Calculated properties

[GAM] tetragonal CCl6SeSr6 (space group #123): cell volume per atom = 31.1 Å3/atom
[PBEsol] tetragonal BiNaSbZn (space group #139): E_f = -0.12 eV per atom
[HSE06] Sc2AsTe (space group R-3m), +1% uniaxial strain along [11-20]: D(E) averaged from about 0.2 eV below to about 0.2 eV above EF = 0.379 states/eV per atom, average vF = 5.691 10⁵ m/s, elastic strain energy = 0.865 meV atom⁻¹, axial stress under uniaxial loading (tensile positive) = 1.151 GPa
[PBEsol] C54 TiGe2 (space group Fddd): spectral reflectance at 589 nm = 51.23 %, refractive index at a wavelength of 589 nm = 4.087, Im(ñ) at 589 nm = 2.765, refractive index at a wavelength of 193 nm = 1.228, Im(ñ) at 193 nm = 3.235
[PBEsol+SOC] cubic FeIr3 (space group #221), uniaxial strain ε = +1.6% along [001]: D(E) averaged from about 0.4 eV below to about 0.4 eV above EF = 1.093 states/eV per atom, maximum local spin moment = 2.258 μ_B, largest orbital moment magnitude on any atom = 0.109 μ_B
[HSE06] rhombohedral CaO6Y2Zr (space group #146), [0001]–[11-20] shear strain: +2.25%: theoretical minimum direct energy gap = 6.423 eV, elastic strain energy = 1.466 meV atom⁻¹, shear component of the stress tensor = 1.487 GPa
[GLLB-SC] trigonal F9GaSc2 (space group #164), uniaxial strain ε = -2.4% along [0001]: electron effective mass = 1.04 m_e
[r2SCAN] RaIrNiSe6 (space group P-6m2) (remark: doubtful: the cell's symmetry or starting geometry may have kept it from a lower structure): D(E) averaged from about 0.2 eV below to about 0.2 eV above EF = 0.431 states/eV per atom
[PET-OMat-S (machine-learned potential)] trigonal Ag4In3Sn3 (space group #156): elastic modulus C44 = 15.19 GPa, polycrystalline Poisson's ratio ν (Hill average) = 0.426
[HSE06+D3(BJ)] trigonal ReS2Te2W (space group #164): theoretical Eg = 0.00 eV
[PBEsol] orthorhombic BaFe2Ga5 (space group #71): E_f = -0.22 eV per atom
[PET-OMAD-S (machine-learned potential)] trigonal Cd3Mg3S2Se4 (space group #156), uniaxial strain ε = -3% along [11-20]: cell volume per atom = 25.7 Å3/atom